At the WC level, Nb2Pd3 (space group Immm, No. 71) (+3% axial strain in the [010] direction) shows a near-Fermi-level density of states (DOS, window half-width ≈ 0.2 eV) of 0.737 states/eV per atom.
According to r2SCAN+D4, ordered Ba0.5Sr0.5 (space group Pm-3m, No. 221) has a near-Fermi-level density of states (DOS, window half-width ≈ 0.2 eV) of 1.466 states/eV per atom and a Fermi velocity averaged over the Fermi surface of 2.599 10⁵ m/s.
According to optB86b-vdW, InGaPSb (space group P21/m) has a near-Fermi-level density of states (DOS, window half-width ≈ 0.2 eV) of 0.342 states/eV per atom.
According to TPSS, MoSi2-type AlAu2 has a near-Fermi-level density of states (DOS, window half-width ≈ 0.2 eV) of 0.234 states/eV per atom and a Fermi velocity averaged over the Fermi surface of 11.70 10⁵ m/s.
According to HSE06, PdAuAgSn2 (space group P3m1, No. 156) has a near-Fermi-level density of states (DOS, window half-width ≈ 0.2 eV) of 0.265 states/eV per atom.
At the LDA+SOC level, VNiC (space group P-62m) (on the lattice of TiNiC) shows a near-Fermi-level density of states (DOS, window half-width ≈ 0.2 eV) of 0.981 states/eV per atom and a highest spin magnetic moment among all atomic sites of 0.001 μB.
According to TM, CrMo3Ru2 (space group R-3m, No. 166) ((11-20)-plane biaxial strain: -1.2%) has a near-Fermi-level density of states (DOS, window half-width ≈ 0.2 eV) of 0.675 states/eV per atom, an E_strained − E_unstrained of 6.716 meV/atom and a half-trace of the in-plane stress tensor (compression negative) of -5.900 GPa.
At the WC level, L12 PtNi3 (space group Pm-3m, No. 221) ((110)-plane biaxial strain: -2%) shows a near-Fermi-level density of states (DOS, window half-width ≈ 0.2 eV) of 1.639 states/eV per atom, a Fermi velocity averaged over the Fermi surface of 2.498 10⁵ m/s, a spin polarization ratio near the Fermi energy of -58.00 % and a highest spin magnetic moment among all atomic sites of 0.678 μB.
At the LDA level, TiS (space group P63/mmc) shows a near-Fermi-level density of states (DOS, window half-width ≈ 0.2 eV) of 0.555 states/eV per atom and a Fermi velocity averaged over the Fermi surface of 2.777 10⁵ m/s.
According to WC, MgZr3 (space group P-6m2) has a near-Fermi-level density of states (DOS, window half-width ≈ 0.2 eV) of 0.885 states/eV per atom and a Fermi velocity averaged over the Fermi surface of 3.342 10⁵ m/s.
At the HSE06 level, WV2C3 (space group Amm2) shows a near-Fermi-level density of states (DOS, window half-width ≈ 0.2 eV) of 0.248 states/eV per atom, a spin polarization ratio near the Fermi energy of -18.82 % and a highest spin magnetic moment among all atomic sites of 0.746 μB.
According to LDA, Cu2CdPbSTe3 (space group Cm) (on the lattice of Cu2CdGeSTe3) has a near-Fermi-level density of states (DOS, window half-width ≈ 0.2 eV) of 0.157 states/eV per atom.